monoclinic In2BiSbTe4 [P2/m]
functional: HISS
theoretical energy gap: 0.16 eV

Hf5FeS6 [P-31m]
functional: optPBE-vdW
remark: not the ground state
V/N: 17.0 Å³/atom

orthorhombic CaLaCoCu [Amm2], on the lattice of CaLaIrCu
functional: r2SCAN
density of states N(E) averaged over approximately EF ± 0.2 eV: 0.775 states/eV per atom
average electron speed at the Fermi level: 2.896 10⁵ m/s

rhombohedral SnSi3 [R-3m]
functional: r2SCAN
remark: without LO-TO splitting
highest optical phonon frequency at Γ: 489 cm^-1

rhombohedral TiAs2S6 [R3]
functional: PET-OMAD-S+D3(BJ) (machine-learned potential)
V/N: 21.0 Å³/atom

Hf4AuSnN2 [P-6m2]
functional: PBEsol
density of states N(E) averaged over approximately EF ± 0.2 eV: 0.369 states/eV per atom
G_VRH: 88.78 GPa
modulus of elasticity (Hill average): 228.3 GPa
C11: 278.7 GPa
C12: 108.8 GPa
C13: 132.3 GPa

tetragonal Ag2InBS4 [I-4], +3% biaxial strain in the (001) plane, other dimensions held
functional: PBEsol
remark: doubtful
static k value: 12.2

trigonal KScCdF6 [P312]
functional: PBEsol
compression modulus: 28 GPa

trigonal VTaNb [P3m1]
functional: PBEsol
crystal density: 11.13 g cm⁻³
mean nearest-neighbor separation: 2.732 Å
lattice parameter a: 4.479 Å
unit-cell parameter c: 2.790 Å
mean distance d_avg of the 14 nearest atoms from the V site: 2.944 Å

tetragonal MgZnS2 [I-42d], at 2 GPa
functional: PBEsol
remark: without LO-TO splitting
highest optical phonon frequency at Γ: 369 cm^-1

orthorhombic BaYZn4 [Immm]
functional: r2SCAN+SOC
V/N: 23.8 Å³/atom

tetragonal W3TiSi8 [P4/mmm]
functional: WC
density of states N(E) averaged over approximately EF ± 0.4 eV: 0.224 states/eV per atom

orthorhombic Y2InGe [Amm2]
functional: SevenNet-0 (machine-learned potential)
heat of formation: -0.70 eV/atom

rhombohedral Ge5SSe2Te2 [R3m]
functional: r2SCAN
theoretical energy gap: 0.29 eV

Y2GaTe [R-3m]
functional: PET-MAD-S 1.6 (machine-learned potential)
heat of formation: -1.13 eV/atom

trigonal CaV2PdO8 [P-3], on the lattice of BaV2PdO8
functional: r2SCAN+D3(BJ)-ATM
frequency of the lowest Γ-point optical mode (negative values denote imaginary frequencies): -114.4 cm^-1
average high-frequency dielectric constant: 5.337
n∞ (orientational average): 2.310
optical anisotropy Δn (ne − no): -0.228